First-principles data

An isolated sheet of Ge1 Sc2 Se2 Te2 was studied in PBE (remark: doubtful), where its ionization energy equals 5.35 eV.

InAlCdO4 (R3m) was studied in PBEsol, where its C33 equals 290.9 GPa, its C44 equals 23.31 GPa, its Hill-averaged Poisson ratio equals 0.390, its aggregate compressional wave velocity VP equals 5.898 km s⁻¹, its speed of sound (shear waves, polycrystal) equals 2.502 km s⁻¹ and its Debye temperature (elastic) equals 365.0 K.